{"formula": "Ti4Ru2NiAl9", "sg": "No. 99", "case": "under uniaxial strain of +3% in the [001] direction", "xc": "HSE06 hybrid DFT", "density of states within about 0.4 eV of the Fermi level [states/eV per atom]": 0.489, "energy relative to the unstrained cell [meV/atom]": 5.264, "uniaxial stress, positive in tension [GPa]": 3.877}
{"formula": "rhombohedral BaBiO3", "xc": "GGA-PBEsol", "energy relative to the C2/m structure [meV/atom]": 1.70}
{"formula": "ZnTiP2O8", "sg": "No. 12", "xc": "GGA-PBEsol", "volume [Å³/atom]": 11}
{"formula": "chalcopyrite CuGaSe2", "case": "+1.6% (110) biaxial strain", "xc": "SevenNet-0 (machine-learned potential)", "energy relative to the unstrained cell [meV/atom]": 3.232, "mean in-plane stress, positive in tension [GPa]": 1.426}
{"formula": "Cu2HgSnS2Se2", "sg": "No. 5", "xc": "GGA-PBEsol", "volume [Å³/atom]": 22}
{"formula": "VNi2Te6", "sg": "No. 12", "case": "at p = 3 GPa", "xc": "rVV10", "density of states within about 0.2 eV of the Fermi level [states/eV per atom]": 0.641, "spin polarisation near the Fermi level [%]": 22.93, "largest spin moment on one atom [μB]": 1.580}
{"formula": "ordered Ga0.25Al0.75N", "sg": "No. 215", "xc": "GGA-PBEsol", "lowest optical phonon at the zone centre (negative if imaginary) [cm⁻¹]": 242.8, "mean electronic relative permittivity": 4.904, "long-wavelength refractive index (mean over directions)": 2.215, "birefringence (extraordinary less ordinary index)": 0.000}
{"formula": "ThBi", "sg": "R-3m", "case": "+2% uniaxial strain along [0001]", "xc": "DFT-LDA", "density of states within about 0.2 eV of the Fermi level [states/eV per atom]": 1.023, "mean Fermi velocity [10⁵ m/s]": 5.786}